{"formula": "ordered BeTe0.5Se0.5", "sg": "Pmn21", "xc": "r²SCAN+rVV10", "density [g/cm³]": 4.75, "energy above competing phases [meV/atom]": 32, "cohesive energy [eV/atom]": 3.92}
{"formula": "K2Mn7Fe4O20(OH)2", "sg": "P1", "xc": "r²SCAN+U", "bulk modulus [GPa]": 149}
{"formula": "SiSe2", "sg": "Ibam", "xc": "diffusion Monte Carlo on cohesion (with LDA's fixed nodes, against r²SCAN)", "correction by diffusion Monte Carlo to the cohesive energy [eV per atom]": 0.04}
{"formula": "Be6SiC4", "sg": "P-4m2", "xc": "AFQMC on cohesion (with the RPA's size correction)", "cohesive energy by AFQMC [eV per atom]": 5.30, "share of the cohesive energy that comes from correlation [%]": 28}
{"formula": "PtP2", "sg": "C2/c", "xc": "r²SCAN+rVV10", "net magnetic moment [μB per atom]": 0.00}
{"formula": "LiV2Cr2Co2B12", "sg": "Immm", "case": "spin-unpolarized", "xc": "r2SCAN", "density [g/cm³]": 5.30, "cohesive energy [eV/atom]": 5.80, "states at Fermi level [per eV per atom]": 0.233}
{"formula": "Cu6GeWS8(110) surface", "sg": "F-43m", "xc": "r2SCAN", "ionization potential [eV]": 5.04}
{"formula": "GaGeRuO6", "sg": "P42nm", "xc": "r2SCAN", "density [g/cm³]": 6.26, "energy above competing phases [meV/atom]": 19, "cohesive energy [eV/atom]": 4.91}
{"formula": "Ba2Mg3ZnP4", "sg": "P-3m1", "xc": "LAK", "density [g/cm³]": 3.60, "energy above competing phases [meV/atom]": 6}
{"formula": "Nb3Mn3ZnSi2(11-21) surface", "sg": "P-62m", "xc": "r2SCAN", "surface energy [J/m²]": 2.07}
{"formula": "Ta3MoFe8", "sg": "R3m", "xc": "r2SCAN", "density [g/cm³]": 11.26, "cohesive energy [eV/atom]": 5.61, "states at Fermi level [per eV per atom]": 0.757}
{"formula": "Rb3NbTe4", "sg": "I-43m", "xc": "r²SCAN+rVV10", "density [g/cm³]": 4.29, "energy above competing phases [meV/atom]": 42, "cohesive energy [eV/atom]": 3.36}
{"formula": "CsBH4(100) surface", "sg": "F-43m", "xc": "r2SCAN", "ionization potential [eV]": 6.70}
{"formula": "MnNiAs", "sg": "F-43m", "xc": "r2SCAN", "formation energy [eV per atom]": -0.41}
{"formula": "LuGaO", "sg": "P21/c", "xc": "r2SCAN", "formation energy [eV per atom]": -2.27}
{"formula": "CaAgBi", "sg": "Pnma", "xc": "r²SCAN+rVV10", "shear modulus [GPa]": 25, "Young's modulus [GPa]": 65}
{"formula": "CuNbO3(CO2)", "sg": "P21", "xc": "r²SCAN+rVV10", "volume [Å³ per atom]": 13.9}
{"formula": "Lu2MgTaO5N", "sg": "P21", "xc": "r²SCANh", "formation energy [eV per atom]": -3.14}
{"formula": "CrMnAsF", "sg": "Pmmn", "xc": "PET-OMat, harmonic, on a structure that the potential relaxed and DFT didn't", "lowest optical phonon at Γ (negative if imaginary) by a learned potential [cm⁻¹]": 51, "highest phonon at Γ without the LO shift by a learned potential [cm⁻¹]": 369, "lowest phonon among the waves that double the cell (negative if imaginary) by a learned potential [cm⁻¹]": 28, "most imaginary phonon (negative, or 0 if there is none) by a learned potential [cm⁻¹]": 0, "top of the phonon spectrum by a learned potential [cm⁻¹]": 369, "mean phonon frequency by a learned potential [cm⁻¹]": 164}
{"formula": "MoMnSb2", "sg": "Pnnm", "xc": "r²SCAN+rVV10", "volume [Å³ per atom]": 19.6}
{"formula": "AgSi2Te4", "sg": "C2", "case": "spin-unpolarized", "xc": "r²SCAN+rVV10", "formation energy [eV per atom]": 0.03}
{"formula": "La2AgO4", "sg": "P21/c", "xc": "r2SCAN", "remark": "the magnetic order is undecided", "net magnetic moment [μB per atom]": 0.14}
{"formula": "LiMnOs3", "sg": "P4/nmm", "xc": "r2SCAN", "net magnetic moment [μB per atom]": 0.00}
{"formula": "Mg2ZnO3", "sg": "R3m", "xc": "r2SCAN", "net magnetic moment [μB per atom]": 0.00}
{"formula": "Hf5MnSb2", "sg": "I4/mcm", "xc": "r2SCAN", "formation energy [eV per atom]": -0.45}
{"formula": "Ba2Sc2Te5", "sg": "C2/m", "xc": "r2SCAN", "volume [Å³ per atom]": 36.3}
{"formula": "V6NiSn", "sg": "Pm-3", "xc": "r2SCAN", "density [g/cm³]": 7.24, "energy above competing phases [meV/atom]": 97, "cohesive energy [eV/atom]": 4.55, "states at Fermi level [per eV per atom]": 0.86}
{"formula": "Lu2CdS4", "sg": "I-42d", "xc": "r2SCAN", "shear modulus [GPa]": 35, "Young's modulus [GPa]": 86}
{"formula": "IrCuSi2", "sg": "Pmn21", "xc": "r2SCAN", "formation energy [eV per atom]": -0.32}
{"formula": "CsPO3", "sg": "Pbcm", "xc": "r²SCAN0", "volume [Å³ per atom]": 20.6}
{"formula": "BiScTe3", "sg": "P21/m", "xc": "r²SCAN+rVV10", "density [g/cm³]": 6.29, "energy above competing phases [meV/atom]": 13, "cohesive energy [eV/atom]": 3.70}
{"formula": "La3Re3O11", "sg": "Pn-3", "xc": "r2SCAN", "volume [Å³ per atom]": 12.4}